Calculated properties

Calculations on Pd₂RhH₅ [P3m1] with r²SCAN yield a density of 8.73 g/cm³, an E_compound − E_competing phases of 23 meV atom⁻¹, an E_coh of 3.21 eV/atom and an electronic DOS g(E_F) of 0.19 per eV per atom. With r2SCAN+rVV10, we obtain for AlRb₃C₈Cl₆ [P1] a density of 2.50 g/cm³ and an E_coh of 5.39 eV/atom. With r²SCAN, we obtain for VLiO₂ [C2/m] a density of 4.25 g/cm³, an E_compound − E_competing phases of 32 meV atom⁻¹ and an E_coh of 5.53 eV/atom. In experiments on VLiO2 (R-3m), the density is 4.4 g/cm³. Calculations on FeLiAs [P4/nmm] with r²SCAN yield a density of 4.85 g/cm³, an E_coh of 3.53 eV/atom and an electronic DOS g(E_F) of 0.08 per eV per atom. Calculations on Eu2Ti2O7 [C2/m] with r²SCAN yield a density of 5.02 g/cm³, an E_compound − E_competing phases of 84 meV atom⁻¹ and an E_coh of 6.32 eV/atom. In the lab, Eu2Ti2O7 (Fd-3m) shows a density of 6510 kg/m³. With r²SCAN, we obtain for KAg3O2 [Ibam] a density of 6.03 g/cm³, an E_compound − E_competing phases of 16 meV atom⁻¹ and an E_coh of 3.03 eV/atom. Calculations on FeNiCl₄ [Imma] with PBE yield a density of 3.30 g/cm³, an E_compound − E_competing phases of 20 meV atom⁻¹, an E_coh of 3.26 eV/atom and an electronic DOS g(E_F) of 0.76 per eV per atom. With r²SCAN, we obtain for KFeTe2 [C2/c] a density of 4.25 g/cm³, an E_compound − E_competing phases of -19 meV atom⁻¹ and an E_coh of 3.14 eV/atom. Calculations on SnCeBa₂O₆ [I4/m] with r²SCAN yield a density of 6.67 g/cm³, an E_compound − E_competing phases of -24 meV atom⁻¹ and an E_coh of 5.80 eV/atom. With r²SCAN, we obtain for NbBa₂O₃N [Cmcm] a density of 6.23 g/cm³, an E_compound − E_competing phases of -41 meV atom⁻¹ and an E_coh of 6.06 eV/atom. Calculations on BaAg4Sn2Sb2 [I4/mmm] with r2SCAN+rVV10 yield a density of 7.87 g/cm³, an E_compound − E_competing phases of 90 meV atom⁻¹, an E_coh of 3.28 eV/atom and an electronic DOS g(E_F) of 0.41 per eV per atom. Calculations on NbCsBr₃ [P-6m2] with r2SCAN+rVV10 yield a density of 4.94 g/cm³ and an E_coh of 3.80 eV/atom. With r2SCAN+D4, we obtain for Zr₃ScCl₄ [C2/m] a density of 4.16 g/cm³ and an electronic DOS g(E_F) of 0.087 per eV per atom. With r2SCAN+rVV10, we obtain for ReOCl₃ [P4₂/mnm] a density of 4.82 g/cm³, an E_compound − E_competing phases of -22 meV atom⁻¹ and an E_coh of 4.10 eV/atom. Calculations on Gd₂CSe [R-3m] with r²SCAN yield a density of 8.04 g/cm³, an E_compound − E_competing phases of -57 meV atom⁻¹, an E_coh of 5.85 eV/atom and an electronic DOS g(E_F) of 0.02 per eV per atom. Calculations on Bi₄Mg₃Ba₃ [I-43d] with r2SCAN+rVV10 yield a density of 6.53 g/cm³, an E_compound − E_competing phases of 187 meV atom⁻¹ and an E_coh of 2.95 eV/atom. Calculations on Tl₅Pd₃Cs₂ [R-3m] with r²SCAN yield a density of 8.66 g/cm³, an E_compound − E_competing phases of -8 meV atom⁻¹, an E_coh of 2.66 eV/atom and an electronic DOS g(E_F) of 0.47 per eV per atom. With r2SCAN+rVV10, we obtain for Mg₃BaKAs₃ [P4/nmm] a density of 3.82 g/cm³, an E_compound − E_competing phases of 27 meV atom⁻¹ and an E_coh of 3.24 eV/atom. With PBE, we obtain for ReLaN₃ [Pm-3m] a density of 9.83 g/cm³, an E_compound − E_competing phases of 7 meV atom⁻¹, an E_coh of 6.33 eV/atom and an electronic DOS g(E_F) of 0.22 per eV per atom. With r2SCAN+U, we obtain for NiReF6 [R-3] a density of 5.95 g/cm³ and an E_compound − E_competing phases of -31 meV atom⁻¹. With r²SCAN, we obtain for AcBr3 [P63/m] a density of 5.66 g/cm³ and an E_compound − E_competing phases of -429 meV atom⁻¹. Experimentally, it has a density of 5.85 g/cm³ (printed as specific gravity). Calculations on Fe₅CaAs₃ [P2₁/m] with r²SCAN yield a density of 6.63 g/cm³, an E_coh of 4.10 eV/atom and an electronic DOS g(E_F) of 0.40 per eV per atom. Calculations on Mn₂LuB₂ [I4/mmm] with r²SCAN yield a density of 8.70 g/cm³, an E_coh of 5.08 eV/atom and an electronic DOS g(E_F) of 0.401 per eV per atom. Calculations on TiAlO₃ [R-3] with r²SCAN yield a density of 4.28 g/cm³, an E_compound − E_competing phases of 46 meV atom⁻¹ and an E_coh of 6.55 eV/atom.